Computed values

gaseous AsH2(NEtMe) (name: (ethylmethylamino)arsine) was studied in binary-encounter-Bethe (BEB) theory on Hartree-Fock orbitals with an ωB97M-V threshold (remark: not checked against measurements), where its total electron-impact ionization cross section at 10 eV equals 0.302 Å², its total electron-impact ionization cross section at 12 eV equals 1.02 Å², its total electron-impact ionization cross section at 15 eV equals 2.44 Å², its total electron-impact ionization cross section at 20 eV equals 5.73 Å², its total electron-impact ionization cross section at 30 eV equals 10.5 Å² and its total electron-impact ionization cross section at 50 eV equals 14.3 Å².

Within binary-encounter-Bethe (BEB) theory on Hartree-Fock orbitals with an ωB97M-V threshold, gaseous InMe3(NCMe) (name: (acetonitrile)trimethylindium) (remark: not checked against measurements) is found to have a total electron-impact ionization cross section at 10 eV of 0.759 Å², a total electron-impact ionization cross section at 12 eV of 1.58 Å², a total electron-impact ionization cross section at 15 eV of 3.49 Å², a total electron-impact ionization cross section at 20 eV of 7.72 Å², a total electron-impact ionization cross section at 30 eV of 13.8 Å² and a total electron-impact ionization cross section at 50 eV of 19.0 Å².

Within binary-encounter-Bethe (BEB) theory on Hartree-Fock orbitals with an ωB97M-V threshold, gaseous HfF4(PMe3) (name: tetrafluoro(trimethylphosphine)hafnium) (remark: not checked against measurements; Hartree-Fock's electronic state may differ from DFT's) is found to have a total electron-impact ionization cross section at 10 eV of 0.00575 Å², a total electron-impact ionization cross section at 12 eV of 0.301 Å², a total electron-impact ionization cross section at 15 eV of 0.885 Å², a total electron-impact ionization cross section at 20 eV of 3.68 Å², a total electron-impact ionization cross section at 30 eV of 9.47 Å² and a total electron-impact ionization cross section at 50 eV of 15.1 Å².

Within binary-encounter-Bethe (BEB) theory on Hartree-Fock orbitals with an ωB97M-V threshold, gaseous C2HCl3 (name: trichloroethylene) (remark: not checked against measurements) is found to have a total electron-impact ionization cross section at 10 eV of 0.0771 Å², a total electron-impact ionization cross section at 12 eV of 0.392 Å², a total electron-impact ionization cross section at 15 eV of 1.50 Å², a total electron-impact ionization cross section at 20 eV of 4.29 Å², a total electron-impact ionization cross section at 30 eV of 8.42 Å² and a total electron-impact ionization cross section at 50 eV of 11.9 Å².

gaseous Sn(OMe)3 (name: trimethoxotin) was studied in binary-encounter-Bethe (BEB) theory on Hartree-Fock orbitals with an ωB97M-V threshold (remark: not checked against measurements), where its total electron-impact ionization cross section at 10 eV equals 0.135 Å², its total electron-impact ionization cross section at 12 eV equals 0.371 Å², its total electron-impact ionization cross section at 15 eV equals 1.65 Å², its total electron-impact ionization cross section at 20 eV equals 4.73 Å², its total electron-impact ionization cross section at 30 eV equals 9.93 Å² and its total electron-impact ionization cross section at 50 eV equals 14.6 Å².

gaseous PH2Ph (name: phenylphosphine) was studied in binary-encounter-Bethe (BEB) theory on Hartree-Fock orbitals with an ωB97M-V threshold (remark: not checked against measurements), where its total electron-impact ionization cross section at 10 eV equals 0.272 Å², its total electron-impact ionization cross section at 12 eV equals 1.34 Å², its total electron-impact ionization cross section at 15 eV equals 3.12 Å², its total electron-impact ionization cross section at 20 eV equals 6.66 Å², its total electron-impact ionization cross section at 30 eV equals 11.8 Å² and its total electron-impact ionization cross section at 50 eV equals 15.9 Å².

gaseous SiEt3Cl (name: chlorotriethylsilane) was studied in binary-encounter-Bethe (BEB) theory on Hartree-Fock orbitals with an ωB97M-V threshold (remark: not checked against measurements), where its total electron-impact ionization cross section at 10 eV equals 0.0225 Å², its total electron-impact ionization cross section at 12 eV equals 0.596 Å², its total electron-impact ionization cross section at 15 eV equals 2.49 Å², its total electron-impact ionization cross section at 20 eV equals 7.66 Å², its total electron-impact ionization cross section at 30 eV equals 15.2 Å² and its total electron-impact ionization cross section at 50 eV equals 21.4 Å².

Within binary-encounter-Bethe (BEB) theory on Hartree-Fock orbitals with an ωB97M-V threshold, gaseous NbI5 (name: niobium pentaiodide) (remark: not checked against measurements; its ionization threshold is unsure; Hartree-Fock's electronic state may differ from DFT's) is found to have a total electron-impact ionization cross section at 10 eV of 0.784 Å², a total electron-impact ionization cross section at 12 eV of 3.42 Å², a total electron-impact ionization cross section at 15 eV of 9.15 Å², a total electron-impact ionization cross section at 20 eV of 17.0 Å², a total electron-impact ionization cross section at 30 eV of 25.3 Å² and a total electron-impact ionization cross section at 50 eV of 29.7 Å².